First-principles data

Formula & Method & Shortest bond from adsorbate C to surface Rh [Å] & C-H bond length within the adsorbate [Å] & C-C bond length within the adsorbate [Å] & C-O bond length within the adsorbate [Å] \\
\hline
CHCO adsorbed on Rh(111) & rev-vdW-DF2 & 2.04 & 1.10 & 1.45 & 1.20 \\